First-principles data

[r2SCAN-D4//ωB97X-D3(BJ)] gas-phase dissociation Rh(MeCp)(C4H6) → Rh(MeCp) + 1,3-C4H6, ligand: butadiene (remark: not checked against measurements): bond dissociation energy at 0 K = 3.58 eV
[ωB97M-V//ωB97X-D3(BJ)] S atom loss from gaseous WSCl2 to form WCl2 (remark: not checked against measurements; a ground state's spin is unsure): bond dissociation energy at 0 K = 5.45 eV
[r2SCAN-D4//ωB97X-D3(BJ)] gas-phase dissociation BCl(OEt) → BCl + OEt (remark: not checked against measurements; a structure keeps a stray imaginary mode): bond dissociation energy at 0 K = 4.31 eV
[PBE0-D3(BJ)//ωB97X-D3(BJ)] H atom loss from gaseous ReO3H to form ReO3 (remark: not checked against measurements): bond dissociation energy at 0 K = 3.38 eV
[B2GP-PLYP-D3(BJ)//ωB97X-D3(BJ)] the gas-phase dissociation Ru(CNMe) → Ru + CNMe, CNMe: methyl isocyanide (remark: not checked against measurements; an atom's spin-orbit lowering may be too small): bond dissociation energy at 0 K = 1.99 eV
[ωB97M-V//ωB97X-D3(BJ)] H atom loss from gaseous SiH3(OCH2CF3) to form SiH2(OCH2CF3) (remark: not checked against measurements): bond dissociation energy at 0 K = 3.95 eV
[r2SCAN-D4//ωB97X-D3(BJ)] gas-phase dissociation RhCp(NMe3) → Rh(NMe3) + Cp (remark: not checked against measurements): bond dissociation energy at 0 K = 3.55 eV
[ωB97M-V//ωB97X-D3(BJ)] the gas-phase dissociation Ru(acac)(CO)2 → Ru(acac)(CO) + CO, acac: acetylacetonato (remark: not checked against measurements; far from the other functionals): bond dissociation energy at 0 K = 2.12 eV
[PBE0-D3(BJ)//ωB97X-D3(BJ)] gas-phase dissociation (CF3)2C=CH2 → CF3CCH2 + CF3, parent molecule: hexafluoroisobutene (remark: not checked against measurements): bond dissociation energy at 0 K = 4.32 eV
[PBE0-D3(BJ)//ωB97X-D3(BJ)] gas-phase dissociation GaMe2(nBu) → GaMe(nBu) + CH3 (remark: not checked against measurements): bond dissociation energy at 0 K = 3.12 eV
[B2GP-PLYP-D3(BJ)//ωB97X-D3(BJ)] TiF2 + NH3 dissociation channel of the isolated TiF2(NH3) molecule (remark: not checked against measurements): bond dissociation energy at 0 K = 1.21 eV
[ωB97M-V//ωB97X-D3(BJ)] the gas-phase dissociation ZrCl2(NMe2)2 → ZrCl2(NMe2) + NMe2 (remark: not checked against measurements): bond dissociation energy at 0 K = 3.78 eV
[ωB97M-V//ωB97X-D3(BJ)] gas-phase dissociation Ta(NtBu)(NEtMe)2 → Ta(NtBu)(NEtMe) + NEtMe (remark: not checked against measurements): bond dissociation energy at 0 K = 3.93 eV
[B2GP-PLYP-D3(BJ)//ωB97X-D3(BJ)] the gas-phase dissociation SiHFCl → SiHCl + F (remark: not checked against measurements): bond dissociation energy at 0 K = 5.15 eV
[r2SCAN-D4//ωB97X-D3(BJ)] gas-phase dissociation Mo(NCMe)2 → Mo(NCMe) + MeCN, NCMe: acetonitrile (remark: not checked against measurements; an electronic state is unsure): bond dissociation energy at 0 K = 0.39 eV
[r2SCAN-D4//ωB97X-D3(BJ)] gas-phase dissociation IrMe(CO) → IrMe + CO (remark: not checked against measurements; includes a large, rough spin-orbit shift): bond dissociation energy at 0 K = 2.61 eV